DFT results

Compound, Space group, System, Functional, Color coordinate b*, C*_ab, Fraction of incident solar radiation absorbed by a flat surface [%], Daylight transmittance at a film thickness of 10 nm [%], Width of the energy window where the principal components of Re ε differ in sign [eV], 633 nm reflectivity contrast between light polarizations [points]
KCa3N12, P6/mmm, "wavelength: 633, thickness: 10", r2SCAN, -3, 7, 43, 68, 1.84, 50